Computed values

## cleavage of hydrogen from surface-bound CH$_{2}$CHNCH, with CHCHNCH and H both staying adsorbed, on NiAl(100) terminated by aluminum
optB88-vdW//rev-vdW-DF2 results
remark: not checked against measurements
reaction energy (each species adsorbed separately): -0.33 eV

## α-cristobalite SiO2(101) with 4.9 F per nm², etch step (*O)SiF3 + Cl(g) → *O• + SiClF3(g) (Cl• breaking the last Si-O back bond, from the Si side; once the site has reacted with 2 HF), 1.63 nm² cell
HSE06-D3(BJ)//r²SCAN+rVV10 results
remark: this method missed its lab check on barriers; semilocal DFT tends to lower or remove radicals' barriers; without the halogen atom's spin-orbit coupling
transition-state energy (relative to the separated reactants): 1.49 eV

## cubic ZnS:Al (F-43m) with Al_Zn on 3.12% of Zn sites, 8.0×10²⁰ cm⁻³, periodic array of neutral dopants, at the undoped r2SCAN lattice, no spin-orbit coupling
LAK on r²SCAN geometries results
remark: not checked against measurements
shift of the valence band edge on doping (aligned at the host's cores): -0.069 eV
spectral weight kept by the valence band edge: 97 %
share of the valence band edge on Al: 0.1 %
shift of the conduction band edge on doping (aligned at the host's cores): -0.052 eV
spectral weight kept by the conduction band edge: 99 %
share of the conduction band edge on Al: 1.8 %

## amorphous In-Ga oxide (In:Ga = 1:1), In atom (bonded to 5 O at 2.09 to 2.20 Å), defect-free, quenched sample 6
HSE06 on r²SCAN geometries results
remark: such values missed their lab check, which had only other elements; a learned potential made the glass
quadrupole coupling C_Q of ¹¹⁵In: 190 MHz

## Co(EtCp)2 adsorbed on Si-terminated CoSi2(111) precovered with 2.0 (EtCp) per nm², 1.49 nm² cell
optB88-vdW//rev-vdW-DF2 results
remark: the same calculation in rev-vdW-DF2 missed its lab check on clean surfaces; the search may have missed a lower arrangement of the layer
adsorption energy (negative if bound): -1.25 eV

## amorphous Ga-Zn oxide (Ga:Zn = 1:2), Ga atom (neighbours O at 1.82, 1.88 and 1.89 Å; H at 1.57 Å; nearest metal Zn at 3.15 Å; 1.57 Å from the defect) at interstitial H (charge -1; as H on metal; nearest metals Ga at 1.6 Å, Zn at 2.9 Å, Zn at 3.1 Å, Ga at 3.2 Å and Zn at 3.4 Å)
LAK on r²SCAN geometries results
remark: such values missed their lab check; a learned potential made the glass; usually not the lowest form at this charge
quadrupole coupling C_Q of ⁷¹Ga: -21.1 MHz
field-gradient asymmetry η: 0.43

## bare (0001) face of alpha-phase Al$_{2}$O$_{3}$, reaction Al* + 3 HCl(g) + 2 THF(g) → Al vacancy holding 3 H + AlCl3(THF)2(g) at a top Al atom (originally bonded to 3 O), 1.37 nm² cell
rev-vdW-DF2//r²SCAN+rVV10 results
remark: not checked against measurements
overall reaction energy per atom removed: -3.31 eV

## rutile TiO2 (space group P42/mnm), Co on Ti's site, charge 0, spin 1/2, about C1 symmetry
r²SCAN on HSE06 geometries results
remark: a lower, rearranged state exists
net spin on all the Co atoms: 0.83 electrons
net spin on all the O atoms: 0.20 electrons
net spin on all the Ti atoms: -0.03 electrons

## gas-phase reaction AlFI$_{2}$ + HI → AlI$_{3}$ + HF
PBE0-D3(BJ)//ωB97X-D3(BJ) results
remark: the same calculation in ωB97M-V missed its lab check on activation energies; the saddle lies below the separated products
activation enthalpy at 298 K (from separated reactants, singlet path): -10.7 kJ/mol

## a regular Si-Si bond with added NH near the interface of Si4O5N2 on Si(001), 0.1 Å into the amorphous Si4O5N2 from interface 2
HSE results
remark: one site in one model; a metastable level; a lower structure may be missing; this method missed its lab check
transition level above valence band of Si (+2/+1): 0.20 eV

## TiN (titanium nitride) (space group Fm$\bar{3}$m), ordered alloy with W on 1 of 8 Ti sites, neutral Ti7WN8 cell of symmetry Fm-3m
r²SCAN results
remark: good to about 1 Å³
volume change per W atom (from the pure host): 1.0 Å³

## fluorinated m-HfO$_{2}$(001) with 7.6 bridging F/nm², C atom (in C6H15O3Si; bonded to 2 H, O and C; one of 3 alike) of reacted Si(OEt)4 (split into C6H15O3Si (on Hf and O) and C2H5O (on Hf)), coverage 0.95 per nm²
PBEsol ΔSCF on r²SCAN+rVV10 geometries results
remark: not checked against measurements; one of several forms of this termination; the surface is metastable, as it has a lower form; other products may be lower
core-level C 1s binding-energy shift (relative to C bonded to 2 H, O and C in gaseous Si(OEt)4): 0.12 eV

## monoclinic ZrO2 (space group P21/c), Cl on O's site, on the O site with 3 Zr neighbours at a mean 2.09 Å, net spin 0 μB at charge +3 and 1 μB at charge +2, in a metastable form at charge +2
r²SCAN results
remark: it has rearranged away from the named sites; the same atoms are lower as another defect; one charge is never the lowest (negative U); one vibration describes it poorly; one charge would lose its carrier to a band; from an extrapolated curve; such barriers missed their lab check, and real ones can be far lower
classical capture barrier from the configuration-coordinate curves (electron capture at charge +3): 0.11 eV
Marcus capture barrier (electron capture at charge +3): 0.31 eV

## 3C-silicon carbide (space group F$\bar{4}$3m), Mo-for-Si substitution, 3C polytype, charge +1, spin 1/2, about D2d symmetry, nucleus: C with 4 Si at 1.88 to 1.89 Å, 3.63 Å from the atom with the most spin, mean of 4 alike
PBEsol on HSE06 geometries results
isotropic ¹³C hyperfine coupling a: -0.79 MHz
axial ¹³C hyperfine coupling b (A∥ = a + 2b): 0.20 MHz
net spin on the atom (in its Voronoi cell): 0.000 electrons

## hexagonal La2O3 (space group P-3m1), N on O's site next to interstitial H, charge +1, spin 1/2, on the O site with 6 La at a mean 2.73 Å, about C1 symmetry, nucleus: H with 1 N at 1.03 Å and 3 La at 2.47 to 2.52 Å, part of the defect, 1.03 Å from the atom with the most spin
HSE results
remark: this charge is never the stable one
isotropic ¹H hyperfine coupling a: -47.8 MHz
axial ¹H hyperfine coupling b (A∥ = a + 2b): 25.9 MHz
net spin on the atom (in its Voronoi cell): 0.059 electrons
net s spin on the atom (in its PAW sphere): -0.012 electrons
net p spin on the atom (in its PAW sphere): 0.008 electrons

## amorphous Si2N2O with 1.7 NH2, 3.4 OH and 3.4 NH per nm², etch step (*O)Si(OH)3 + H2O(g) → *OH + Si(OH)4(g) (H2O breaking the last Si-O back bond; once the site has reacted with 2 H2O), at the Si that starts bonded to O at 1.62, O at 1.63, O at 1.63 and O at 1.68 Å, whose 1.68 Å bond breaks, 1.18 nm² cell
HSE06-D3(BJ)//r²SCAN+rVV10 results
remark: not checked against measurements; one patch of a glass that a learned potential made; one site of one small amorphous model; the surface is metastable, as it has a lower form
adsorption energy before reaction (negative if bound): -0.64 eV